Simulation summary

At the ωB97M-V//ωB97X-D3(BJ) level, the gas-phase dissociation Cu(acac)(CNMe)⁻ → Cu(CNMe) + acac⁻ (CNMe: methyl isocyanide, acac: acetylacetonato) (remark: not checked against measurements; the ion is at best metastable; a dipole-bound anion wouldn't show in this basis) shows an E_diss at 0 K of 1.68 eV.
At the ωB97M-V//ωB97X-D3(BJ) level, the gas-phase dissociation SnF2(NH2)2⁺ → SnF2(NH2)⁺ + NH2 (remark: not checked against measurements; a structure keeps a stray imaginary mode) shows an E_diss at 0 K of 2.18 eV.
At the ωB97M-V//ωB97X-D3(BJ) level, the gas-phase dissociation Pd(allyl)(OH)⁺ → Pd(OH)⁺ + allyl (remark: not checked against measurements; unsure, as CCSD(T) disagrees) shows an E_diss at 0 K of 3.23 eV.
At the ωB97M-V//ωB97X-D3(BJ) level, the unimolecular decomposition of VH⁻ to V and H⁻ in vacuum (remark: not checked against measurements; a ground state's spin is unsure) shows an E_diss at 0 K of 2.29 eV.